DFT results

DFT (r2SCAN) gives Y6Fe2In (Immm) (remark: the magnetic order is undecided) a net magnetic moment μ of 0.23 Bohr magnetons per atom.
r2SCAN+U predicts that LaCu3Cr4O12 (lanthanum copper chromium oxide) (Im-3, cubic) has a net magnetic moment μ of 0.00 Bohr magnetons per atom.
r2SCAN+rVV10 gives Rb3K3Zn4Sn3Se13 (R3m, rhombohedral) a net magnetic moment μ of 0.00 Bohr magnetons per atom.
r2SCANh predicts that HgZn7(O2)8 (R-3) has a net magnetic moment μ of 0.00 Bohr magnetons per atom.